DFT results

When MoOCl4 adsorbed on Si-terminated tetragonal MoSi2(112) precovered with 19.4 Mo per nm² (1.24 nm² cell) is calculated with optB88-vdW//rev-vdW-DF2 (remark: the same calculation in rev-vdW-DF2 missed its lab check on clean surfaces; the surface itself rearranges; the layer rearranges into a lower form than its reference; an adsorbed state may be short-lived; it may split as it lands), the surface binding energy of the adsorbate, Eb (negative if bound) is -7.69 eV.

We ran rev-vdW-DF2//r²SCAN+rVV10 on AlCl3 on an a-HfO2 surface with an OH density of 6.7 nm⁻² (non-dissociative adsorption, θ = 0.84 nm⁻²) (remark: not checked against measurements; one small patch, and a learned potential made the glass; counts from the monomer, though the vapour can be largely dimers; a bond of the surface opens) and found that its adsorption energy, negative when adsorption is favourable is -2.64 eV.

We ran r²SCAN+rVV10//rev-vdW-DF2 on RhF4 adsorbed on the Rh(111) surface (remark: the same calculation in rev-vdW-DF2 missed its lab check; the slab's lower magnetic state isn't used) and found that its surface binding energy of the adsorbate, Eb (negative if bound) is -4.57 eV and its E_f [reference phases: Rh(s), HF(g), H2(g)] is 0.30 eV.

When SiCl4 on fluorinated m-ZrO2(001) (7.5 bridging F/nm²) (non-dissociative adsorption, θ = 0.93 nm⁻²) is calculated with HSE06-D3//r²SCAN+rVV10 (remark: not checked against measurements; at best metastable, as a reacted form is lower in r2SCAN+rVV10), the adsorption energy, negative when adsorption is favourable is -0.69 eV.

When RuCl2(CO)3 adsorbed on Ru(0001) with an H precoverage of 9.8 nm⁻² (supercell area of 1.02 nm²) is calculated with r²SCAN+rVV10//rev-vdW-DF2 (remark: the same calculation in rev-vdW-DF2 missed its lab check on clean surfaces), the surface binding energy of the adsorbate, Eb (negative if bound) is -4.11 eV.

When dicobalt hexacarbonyl tert-butylacetylene adsorbed on bare α-quartz SiO2(0001), closed by siloxane bridges (non-dissociative adsorption, θ = 0.70 nm⁻²) is calculated with r²SCAN+rVV10 (remark: not checked against measurements), the adsorption energy, negative when adsorption is favourable is -0.72 eV.

We ran RPBE//rev-vdW-DF2 on N2 on Si-terminated C54-TiSi2(111) (remark: the same calculation in rev-vdW-DF2 missed its lab check) and found that its surface binding energy of the adsorbate, Eb (negative if bound) is 0.09 eV and its E_form using NH3 gas and H2 gas as references is 1.70 eV.

When atomic Cl adsorbed on Mo(110) precovered with 5.3 O per nm² (1.12 nm² cell) is calculated with r²SCAN+rVV10//rev-vdW-DF2 (remark: the same calculation in rev-vdW-DF2 missed its lab check on clean surfaces), the surface binding energy of the adsorbate, Eb (negative if bound) is -4.31 eV and the adsorption energy difference from the bare surface (positive if weaker) is 0.26 eV.

We ran r²SCAN+rVV10 on atomic O on mono-H-terminated Ge(111) (θ = 0.80 nm⁻²) (remark: not checked against measurements; at best metastable, as a reacted form is lower in r2SCAN+rVV10; a bond of the surface opens) and found that its adsorption energy, negative when adsorption is favourable is -4.59 eV and its ΔE_ads relative to ½ O2(g) is -1.76 eV.

We ran HSE06-D3//r²SCAN+rVV10 on AlMe2Cl adsorbed on hydroxylated α-Al2O3(0001), with 15.3 bridging OH per nm² (coverage 0.73 per nm², intact) (remark: not checked against measurements; counts from the monomer, though the vapour can be largely dimers) and found that its adsorption energy, negative when adsorption is favourable is -2.12 eV.

When MeOH adsorbed on hydroxylated bixbyite In2O3(111), with 3.4 bridging OH per nm² (coverage 0.56 per nm², intact) is calculated with RPBE-D3//r²SCAN+rVV10 (remark: not checked against measurements), the adsorption energy, negative when adsorption is favourable is -0.90 eV.

When SF6 precursor or reactant on an unpassivated β-Ga2O3(010) surface (non-dissociative adsorption, θ = 0.73 nm⁻²) is calculated with r²SCAN+rVV10 (remark: not checked against measurements; the surface is metastable, as it has a lower form), the adsorption energy, negative when adsorption is favourable is -0.47 eV.

When Al(CH3CH(CH2)CH3)2I adsorbed on Al-terminated Al3Ta(110) is calculated with RPBE//rev-vdW-DF2 (remark: the same calculation in rev-vdW-DF2 missed its lab check; some starts fell apart, so it may be short-lived), the surface binding energy of the adsorbate, Eb (negative if bound) is -0.23 eV and the formation energy (reference phases: Al(s), CH4(g), HI(g), H2(g)) is 5.11 eV.

We ran rev-vdW-DF2 on C2H4 adsorbed on bare NiAl(110) (coverage 1.08 per nm², intact) (remark: the same calculation in r2SCAN+rVV10 missed its lab check) and found that its adsorption energy, negative when adsorption is favourable is -0.49 eV.

When N2(ads) on IrSi(011) (b < a < c setting) with outermost Si layer is calculated with rev-vdW-DF2 (remark: this method missed its lab check), the surface binding energy of the adsorbate, Eb (negative if bound) is -0.12 eV and the E_form using NH3 gas and H2 gas as references is 1.57 eV.

We ran ωB97M-V//r²SCAN+rVV10 on CoCp(CO)2 adsorbed on amorphous InGaZnO4 with 6.9 OH per nm² (non-dissociative adsorption, θ = 0.86 nm⁻²) (remark: not checked against measurements; one small patch, and a learned potential made the glass; the surface is metastable, as it has a lower form) and found that its adsorption energy, negative when adsorption is favourable is -0.86 eV.